Computed values

| Crystal | Symmetry | Theory | Result |
|---|---|---|---|
| CmHAt2 | P63/mmc | r2SCAN+rVV10 | net moment 0.00 μB per formula unit |
| monoclinic Eu2CmTaO6 | P21/c | r2SCAN | net moment 7 μB per formula unit; magnetisation 0.57 T |
| monoclinic AgCm2Cl8 | C2/m | r2SCAN+rVV10 | net moment 13 μB per formula unit; magnetisation 0.58 T |
| cubic Pd2Cm2O7 | Fd-3m | r2SCAN | net moment 0.00 μB per formula unit |
| monoclinic Sr2PdCmO6 | P21/c | r2SCAN | net moment 6 μB per formula unit; magnetisation 0.50 T; spin polarisation at Fermi level 100 % |
| SrEuCmNbO6 | P-1 | r2SCAN | net moment 7 μB per formula unit; magnetisation 0.56 T |
| monoclinic BaCm2Si2S8 | Cc | r2SCAN | net moment 14 μB per formula unit; magnetisation 0.51 T |
| hexagonal Rb2CmF6 | P-62m | r2SCAN | net moment 6 μB per formula unit; magnetisation 0.47 T |
| orthorhombic Cm2O2(CO3) | Cmcm | r2SCAN | net moment 0.00 μB per formula unit |
| monoclinic Cm5Tc2O12 | C2/m | r2SCAN | net moment 0.00 μB per formula unit |
| tetragonal LaCmO2Cl2 | P4mm | r2SCAN | net moment 0.00 μB per formula unit |
| K3CmO3 | Imma | r2SCAN | net moment 0.00 μB per formula unit |
| trigonal Rb3CmV2O8 | P-3m1 | r2SCAN | net moment 0.00 μB per formula unit |
| trigonal NaCmF4 | P3 | r2SCAN | net moment 2.33 μB per formula unit; magnetisation 0.35 T |
| rhombohedral KCmTe2 | R-3m | r2SCAN+rVV10 | net moment 0.00 μB per formula unit |
| tetragonal AgCmTe2 | P-421m | r2SCAN+rVV10 | net moment 0.00 μB per formula unit |
| trigonal CmCuZnAs2 | P3m1 | r2SCAN | net moment 7 μB per formula unit; magnetisation 0.82 T; spin polarisation at Fermi level 100 % |
| orthorhombic PaCm2O6 | Immm | r2SCAN | net moment 13 μB per formula unit; magnetisation 1.26 T; spin polarisation at Fermi level 100 % |
| orthorhombic KAgCmTe3 | Cmcm | r2SCAN+rVV10 | net moment 0.00 μB per formula unit |
| monoclinic Cm(NO3)(SO4)·3H2O | P21/m | r2SCAN+rVV10 | net moment 0.00 μB per formula unit |
| rhombohedral CsCmPo2 | R-3m | r2SCAN+rVV10 | net moment 0.00 μB per formula unit |
| cubic Ba2YbCmO6 | Fm-3m | r2SCAN | net moment 4 μB per formula unit; magnetisation 0.29 T |
| CaGa3CmO7 | P21 | r2SCAN | net moment 0.00 μB per formula unit |
| orthorhombic Cm2Ni2Cu | Immm | r2SCAN | net moment 0.00 μB per formula unit |
| CmCrPo2O | C2/m | r2SCAN | net moment 0.00 μB per formula unit |
| NaCm3SiS7 | P63 | r2SCAN | net moment 0.00 μB per formula unit |